Ga_As near the Al2O3/cation-terminated In0.5Ga0.5As(001) interface, In0.5Ga0.5As side of interface 1 (upper cation-terminated (001) face, against Al2O3), 2.6 Å deep, coordinated by 2 Ga + 2 In
functional: r²SCAN
remark: one site in one model; includes a wider rearrangement of the stack; not converged with the cell's size; its depth differs with its charge; the same calculation in HSE06 missed its lab check
thermodynamic charge transition level ε(+2/0) referenced to the In0.5Ga0.5As valence band maximum: 0.05 eV

a shorted capacitor of polar (Pca21) Hf0.5Zr0.5O2 (111) between Pt(111) electrodes, 6 cation planes thick, ordered alloy, fcc Pt strained to fit the film, abrupt single-domain model, polarization counted from cubic fluorite, with 1 O added for each outermost cation at its top interface, polarized away from the top interface, at the interface that the polarization points toward
functional: r2SCAN+rVV10
remark: not checked against measurements; an electrode reconstructed
N_contacts/A for Zr(film)–Pt(electrode): 15.5 per nm²
minimum Zr(film)–Pt(electrode) interatomic distance d_min: 2.88 Å
average Zr(film)–Pt(electrode) contact distance: 3.34 Å

dissociation of adsorbed SiHCl3 into adsorbed SiHCl2 and Cl on CO-precovered Co/Si-terminated CoSi(100) (3.4 CO/nm²), cell cross-section 1.17 nm^2
functional: rev-vdW-DF2
remark: this method missed its lab check on clean surfaces' barriers; only an estimate, as no saddle converged
reverse activation energy relative to the separately adsorbed products: 0.72 eV
E_TS − E(gas-phase reactant): -1.18 eV

4H-silicon carbide, S atom occupying a C lattice site neighboring F at an interstitial site, 4H polytype, charge +1, Cs symmetry, local vibrational mode: the only one found about its light atoms, mostly of atoms other than the defect's F, in a phonon gap
functional: r²SCAN
remark: further local modes may be missing
fraction of the mode's kinetic energy on a C atom 2.29 Å from the defect's F atom (larger fraction of 2 such atoms): 0.52
squared amplitude of the normalised mass-weighted eigenvector on a C atom 2.29 Å from the defect F, smaller of 2 such values: 0.10
fraction of the mode's kinetic energy on a nearby Si atom: 0.07
fraction of the mode's kinetic energy on a Si atom 1.93 Å from the defect's F atom: 0.04
fraction of the mode's kinetic energy on a C atom 2.34 Å from the defect's F atom: 0.02

Ta2C (tantalum hemicarbide) [No. 164], migration of the Sb interstitial
functional: r²SCAN
remark: not checked against measurements
migration barrier within the (001) plane: 3.26 eV
upper bound on the migration barrier for three-dimensional diffusion: 4.05 eV
formation energy of the highest transition state for Sb migration, referenced to bulk Sb: 12.06 eV
ΔE (true interstitial − most stable form, on a host atom's site): 1.19 eV
activation energy for migration as a true interstitial, with no stop on a host atom's site: 2.17 eV

an adlayer of P(CH3)3 on Al/Cu-terminated η2-CuAl(001) (axes b < c < a), 1.23 nm² cell
functional: rev-vdW-DF2
electron work function at a surface coverage of 0.8 nm⁻²: 3.12 eV
mean Bader charge per adsorbate at 0.8 per nm²: -0.09 e
electron work function at a surface coverage of 1.6 nm⁻²: 2.55 eV
mean Bader charge per adsorbate at 1.6 per nm²: -0.14 e
electron work function at a surface coverage of 2.4 nm⁻²: 2.15 eV
mean Bader charge per adsorbate at 2.4 per nm²: -0.17 e

uncovered (111) face of rhodium, band of the symmetric Rh-F stretch of F bonded to three Rh (one mode per cell) at the reacting site after the step MoF6 → MoF5* + F*, supercell cross-section 1.0 nm²
functional: rev-vdW-DF2
remark: such values missed their lab check in r2SCAN+rVV10; the product may have lower forms
harmonic frequency: 358 cm-1

Al(CH3CH(CH2)CH3)2Br adsorbed at the Al termination of D0₂₃ ZrAl3(110)
functional: r2SCAN+rVV10//rev-vdW-DF2
remark: the same calculation in rev-vdW-DF2 missed its lab check on binding energies; some starts fell apart, so it may be short-lived
adsorption free energy in the harmonic approximation at 200 °C and 10 Pa: -0.36 eV
adsorption free energy in the harmonic approximation at 300 °C and 10 Pa: -0.06 eV
adsorption free energy in the harmonic approximation at 400 °C and 10 Pa: 0.24 eV

wurtzite AlN [P63mc], Zn on Al's site next to a vacancy of Al, net spin 3 μB at charge -1 and 2 μB at charge -2
functional: HSE06
remark: the spin is unsure; the pair isn't bound at some charges
offset ΔQ of the potential energy curve minima for charge states -1 and -2: 1.05 amu^½ Å
largest shift in atomic position between the relaxed -1 and -2 charge states: 0.11 Å

O dangling bond (backed by one Si) with added H near the interface of SiO2 on Si(111) (model 2), 0.7 Å into the a-SiO2 from interface 2
functional: r²SCAN
remark: one site in one model; a lower structure may be missing; the same calculation in HSE06 missed its lab check
energy released on binding a free H atom, with the defect in charge state 0 both before and after: 4.34 eV
binding energy referenced to a single H atom in vacuum (p-type limit with E_F at the Si VBM, positive for exothermic binding): 4.34 eV
E_bind (isolated H atom reference, E_F = E_V + E_g/2 of Si, > 0 if bound): 4.13 eV
binding energy referenced to a single H atom in vacuum (n-type limit with E_F at the Si CBM, positive for exothermic binding): 3.75 eV

uncovered (111) face of copper, O atom (bonded to C and Sn) of intact adsorbed Sn(OMe)4, adsorbed at an areal density of 1.14/nm²
functional: RPBE ΔSCF on r2SCAN+rVV10 geometries
remark: not checked against measurements; partly dissociated, with a bond stretched by over 18%; a charge-transfer final state, so the main line may lie higher
core-level O 1s binding-energy shift (relative to O bonded to C and Sn in gaseous Sn(OMe)4, after adding the adsorbate-free surface's work function): -1.88 eV

θ-alumina [No. 12], F atom occupying an O lattice site neighboring H at an interstitial site, charge -1, spin 1/2, on the O site with 3 Al at a mean 1.83 Å, about C1 symmetry, nucleus: Al with 6 O at 1.79 to 2.03 Å, 3.24 Å from the atom with the most spin
functional: HSE06
remark: this charge is never the stable one; the isotropic part lacks core polarization
isotropic ²⁷Al HFCC: 71.4 MHz
²⁷Al dipolar hyperfine coupling b (A_∥ = a_iso + 2b): 2.65 MHz

α-cristobalite SiO2(101) surface with 4.9 single silanol groups per nm², band of the bend of OH bonded to Si (mixed with the motion of the slab's own bonds; Si-O stretch of OH bonded to Si; the lower in wavenumber of 2 such; one mode per cell) at the reacting site after the step Mg-O-H* + HfCl4 → Mg-O-HfCl3* + HCl (earlier: MgCp2 binds at O-H and loses Cp as CpH, then H2O replaces the grafted group's Cp with OH, releasing CpH), supercell cross-section 1.6 nm²
functional: PBEsol
remark: such values missed their lab check in r2SCAN+rVV10; the product may have lower forms; less sure, as it couples to atoms that were held
harmonic frequency: 844 cm-1

amorphous In-Ga-Zn oxide (In:Ga:Zn = 1:3:6), Zn atom (bonded to 4 O at 1.91 to 2.10 Å), defect-free, quenched sample 7
functional: r2SCAN with semicore states
remark: such values missed their lab check; a learned potential made the glass
⁶⁷Zn quadrupole coupling constant (C_Q): 25.6 MHz

Ru (ruthenium) [No. 194], ordered substitutional alloy with Ga occupying 1/16 of the Ru sites, Ru15Ga (P-6m2), uncharged cell, stretched in the [0001] direction with all other strains free to relax
functional: r²SCAN
remark: run without spin, though a magnetic state lies lower at the highest stress
transverse strain ε_⊥ orthogonal to [2-1-10] and the load under an applied tensile strain of 15%: -2.9 %
transverse strain ε_⊥ orthogonal to [2-1-10] and the load under an applied tensile strain of 17.5%: -3.3 %

zinc-blende SiGe [F-43m], Sn on Ge's site next to a vacancy of Si, an ordered alloy, charge -1, spin 1/2, about Cs symmetry, nucleus: Si with 4 Ge at 2.39 to 2.40 Å, 7.14 Å from the atom with the most spin, mean of 2 alike
functional: r2SCAN on HSE06 geometries
remark: sensitive to the k-mesh; the isotropic part lacks core polarization
isotropic HFCC of ²⁹Si: -6.42 MHz
²⁹Si dipolar hyperfine coupling T (A∥ = a_iso + 2T): -1.90 MHz